Compound, Case, Method, Remark, Smallest bond length d(Hf–O) [Å], d_max(Hf–O) [Å], Closest Hf–F contact distance to the adsorbate [Å], Distance from Hf to its farthest bonded F neighbour in the adsorbate [Å]
bare monoclinic HfO2(001), "surface Hf atom (bonded to 4 O, and to 3 F of the adsorbate; 0.8 Å below the adsorbate-free surface's top heavy atom) beside reacted MoF6 (split into F4Mo (on Hf and O) and 2 × F (on Hf)), coverage 0.95 per nm²", r2SCAN+rVV10, "the surface is metastable, as it has a lower form; other products may be lower", 1.93, 2.21, 2.06, 2.39